First-principles data

[r²SCAN] TbIr2Ge2 [P4/nmm]: maximum phonon frequency = 298 1/cm, ⟨ωph⟩ = 146 1/cm, Debye temperature from the mean lattice vibrational frequency = 281 K, largest frequency gap in the phonon band structure = 17 1/cm, ZPVE = 27.2 meV/atom, specific heat at constant volume at 298 K = 0.172 kJ/(kg K)